Task: estimate the BLYP result for Ta$_{4}$Mo$_{2}$ZnGa$_{3}$ in Amm2, no. 38 (remark: doubtful: it includes the strain energy of another functional's geometry).
Answer: mixing enthalpy with respect to P4/mbm Ta$_{2}$MoGa$_{2}$ and P4/mbm Ta$_{2}$MoZn$_{2}$ -23.24 meV per atom

Q: What does DFT (LDA) give for TiCu$_{7}$Au$_{2}$ in C2/m, no. 12?
A: The DOS within ~0.4 eV of E$_{F}$ is 0.460 states/eV per atom.